Calculated properties

We ran PET-OMAD-S (machine-learned potential) on SrRhSb in P63/mmc, #194 and found that its shear modulus (Hill average) is 20.96 GPa, its Young's modulus (Hill average) is 56.76 GPa, its elastic constant C11 is 135.8 GPa, its elastic constant C12 is 106.5 GPa, its elastic constant C13 is 36.32 GPa and its elastic constant C33 is 57.94 GPa.